formula & space group & method & result & measured \\
\hline
NaInSi2O6 & C2/c & HSE06 & ε_inf 2.78; wavenumber of the lowest optical phonon at the Γ point 91 cm⁻¹; ω_max(Γ) with LO–TO splitting 1159 cm⁻¹ & - \\
lucabindiite (KAs4O6Cl) & - & r2SCAN & ε_inf 3.53 & - \\
Rb2Cd(SeO3)2 & R-3m & HSE06 & ε_inf 2.88; wavenumber of the lowest optical phonon at the Γ point 63 cm⁻¹; ω_max(Γ) with LO–TO splitting 841 cm⁻¹ & - \\
Rb2LiAlF6 & P4/mmm & r2SCAN & ε_inf 2.10; wavenumber of the lowest optical phonon at the Γ point -79 cm⁻¹; ω_max(Γ) with LO–TO splitting 657 cm⁻¹ & - \\
BeTiO3 (beryllium titanate) & R-3c & HSE06 & ε_inf 5.05; wavenumber of the lowest optical phonon at the Γ point -94 cm⁻¹; ω_max(Γ) with LO–TO splitting 1069 cm⁻¹ & - \\
CsClO3 (caesium chlorate) & R3m & r2SCAN & ε_inf 2.44; wavenumber of the lowest optical phonon at the Γ point 79 cm⁻¹; ω_max(Γ) with LO–TO splitting 1016 cm⁻¹; average frequency of the IR-active modes 93 cm⁻¹ & - \\
LiCoAl2O5 & P2/m & r²SCAN+U & ε_inf 3.83; min. optical phonon freq. -198 cm⁻¹; ω_max(Γ) with LO–TO splitting 1039 cm⁻¹ & - \\
InO(OH) (indium oxide hydroxide) & Pmn2_1 & r2SCAN & ε_inf 3.85; wavenumber of the lowest optical phonon at the Γ point 106 cm⁻¹; ω_max(Γ) with LO–TO splitting 2818 cm⁻¹ & - \\
Cs3TlF6 & Fm-3m & r2SCAN & ε_inf 2.27; wavenumber of the lowest optical phonon at the Γ point -81 cm⁻¹; ω_max(Γ) with LO–TO splitting 478 cm⁻¹ & - \\
BaAg2GeS4 & I-42m & r2SCAN & ε_inf 6.01; wavenumber of the lowest optical phonon at the Γ point -12 cm⁻¹; ω_max(Γ) with LO–TO splitting 409 cm⁻¹ & - \\
VO(AsO4) & P4/n & r2SCAN & ε_inf 4.50 & - \\
KCaBO3 & C2/m & r2SCAN & ε_inf 2.75; wavenumber of the lowest optical phonon at the Γ point 85 cm⁻¹; ω_max(Γ) with LO–TO splitting 1331 cm⁻¹ & - \\
MgZrO3 & R3c & r2SCAN & ε_inf 4.02; wavenumber of the lowest optical phonon at the Γ point 199 cm⁻¹; ω_max(Γ) with LO–TO splitting 756 cm⁻¹ & - \\
Na2CN2 (sodium cyanamide) & C2/m & r2SCAN & ε_inf 2.66 & - \\
ScCuAsBr & P-3m1 & r2SCAN & ε_inf 9.37; wavenumber of the lowest optical phonon at the Γ point 34 cm⁻¹; ω_max(Γ) with LO–TO splitting 288 cm⁻¹; average frequency of the IR-active modes 152 cm⁻¹ & - \\
MgSb2O6 & P42/mnm & r2SCAN & ε_inf 3.81 & - \\
Rb5Na7Lu4F24 & P21 & r2SCAN & ε_inf 2.03; wavenumber of the lowest optical phonon at the Γ point 18 cm⁻¹; ω_max(Γ) with LO–TO splitting 527 cm⁻¹ & - \\
HgBF4 & C2/m & HSE06 & ε_inf 2.30; wavenumber of the lowest optical phonon at the Γ point -17 cm⁻¹; ω_max(Γ) with LO–TO splitting 1197 cm⁻¹ & - \\
Er4Hf3O12 & P-1 & r2SCAN & ε_inf 4.08; wavenumber of the lowest optical phonon at the Γ point 95 cm⁻¹; ω_max(Γ) with LO–TO splitting 742 cm⁻¹; average frequency of the IR-active modes 224 cm⁻¹ & - \\
BaSO4 (barium sulphate) & I4_1/amd & r2SCAN & ε_inf 2.78; wavenumber of the lowest optical phonon at the Γ point -47 cm⁻¹; ω_max(Γ) with LO–TO splitting 1209 cm⁻¹ & - \\
Na2CdSnS4 & Pc & r2SCAN & ε_inf 4.08; wavenumber of the lowest optical phonon at the Γ point 46 cm⁻¹; ω_max(Γ) with LO–TO splitting 377 cm⁻¹; average frequency of the IR-active modes 176 cm⁻¹ & - \\
ZrCl3 & P-62m & r2SCAN & ε_inf 7.99 & - \\
orthorhombic perovskite lanthanum gallium oxide & - & HSE06 & ε_inf 4.35; min. optical phonon freq. 78 cm⁻¹; maximum vibrational wavenumber 709 cm⁻¹ & - \\
wurtzite lithium bromide & P6_3mc & r2SCAN & ε_inf 2.65; wavenumber of the lowest optical phonon at the Γ point 46 cm⁻¹; ω_max(Γ) with LO–TO splitting 381 cm⁻¹; average frequency of the IR-active modes 285 cm⁻¹ & LiBr (Fm-3m): electronic permittivity 3.16 (square of refractive index) \\